First-principles data

r2SCAN meta-GGA predicts that TiSi2 in Fddd (C54, lattice parameters b < a < c, under purely uniaxial tensile stress in the [001] direction) has a tensile modulus at low strain of 421 GPa.

r2SCAN meta-GGA predicts that AlN in P6_3mc (wurtzite, uniaxial tension along [10-11], all other stress components relaxed) has a tensile modulus at low strain of 316 GPa.